First-principles data

Crystal; Space group; Case; Method; Remark; Enthalpy of formation [eV/atom]
Mo3S2Se4; Cm; 2D sheet, 1L; rVV10; -; -0.62
BaGe7P12; R-3; -; r2SCAN meta-GGA; -; -0.22
SrIn5; Cmmm; -; r2SCAN meta-GGA; -; -0.27
Mo2Co2IrSi4; Cm; -; DFT (PBEsol); -; -0.39
NaLiCa2In2F12; P3; -; DFT-LDA; doubtful: it includes the strain energy of another functional's geometry; -3.41
Li4Si2SeS5; Cm; -; HSE06 hybrid DFT; doubtful: it includes the strain energy of another functional's geometry; -1.12
LaYTa2O8; C2; -; SOGGA11; -; -2.88
FePtNi5; R3m; -; MACE-MPA-0 (machine-learned potential); -; 0.02
Cu8In; I4/mmm; -; TM; doubtful: it includes the strain energy of another functional's geometry; 0.01
SrPd2ZnAl; I-4m2; -; DFT (PBEsol); -; -0.60
NiCu4Al2; R3m; -; MACE-MPA-0 (machine-learned potential); -; -0.09
SrAg2Te2; I4/mmm; -; PET-OMAD-S (machine-learned potential); -; -0.66
BiSbSe3; Pmn2_1; 2D sheet, 1L; r2SCAN+D4; doubtful: it includes the strain energy of another functional's geometry; -0.26
Sc3Se2S; Immm; -; MS-B86bl; doubtful: it includes the strain energy of another functional's geometry; -1.66
La3Rh2Ga3; P-62m; -; WC; doubtful: it includes the strain energy of another functional's geometry; -0.65
MgIn2S2Te2; C2; -; PET-OMat-S (machine-learned potential); -; -0.64
TiIrZn2; P2_1/m; -; DFT (PBEsol); -; -0.43
Ti3MoRh2; P4/mmm; -; HSE06 hybrid DFT; doubtful: it includes the strain energy of another functional's geometry; -0.74
LiC6; P6/mmm; -; WC; doubtful: it includes the strain energy of another functional's geometry; 0.06
La8P8Se7S; Pm; -; DFT (PBEsol); -; -1.58
Pd3Ag2S; P4_132; -; PET-OMAD-S (machine-learned potential); -; -0.22
Pd3Au3Ag3In4Sn2; R3; -; HSE06 hybrid DFT; -; -0.28
BaSrTiSnO6; F-43m; -; r2SCAN meta-GGA; -; -2.98
Ta2WMo6; C2/m; -; DFT (PBEsol); -; -0.10